First-principles data

- a single Ge adatom on Si(111), with one H on each top Si atom: r2SCAN+rVV10 distance to the nearest H atom (at the easiest hop's saddle) 1.97 Å, height above the clean surface's outermost atom (at the easiest hop's saddle) 0.19 Å, magnitude of its Hirshfeld spin moment (at the easiest hop's saddle) 0.00 μB
- O adatom on Rh(111) already carrying 5.7 CO species/nm², supercell area of 1.57 nm²: RPBE//rev-vdW-DF2 (remark: the same calculation in rev-vdW-DF2 missed its lab check on clean surfaces) formation energy (against H2O(g) and H2(g)) 0.87 eV